1. Mg2CdHgS2Se2 (Pmm2, No. 25): DFT (PBEsol) Hill shear modulus 15.72 GPa, Young's modulus (Voigt–Reuss–Hill average) 42.96 GPa, maximum zone-centre vibrational frequency of the computational cell 336.0 1/cm, alloy formation enthalpy from the Pmm2 parent compounds Cd3HgS2Se2 and Mg3HgS2Se2 0.528 meV per atom, Poisson's ratio from the Hill-averaged bulk and shear moduli 0.366, longitudinal wave velocity of the polycrystalline aggregate 3.957 km s⁻¹
2. BiInS3 (R-3, No. 148): MACE-MPA-0 (machine-learned potential) Hill shear modulus 17.45 GPa, Young's modulus (Voigt–Reuss–Hill average) 47.93 GPa, elastic constant C11 88.09 GPa, elastic constant C12 55.32 GPa, elastic constant C13 48.98 GPa, elastic constant C33 84.12 GPa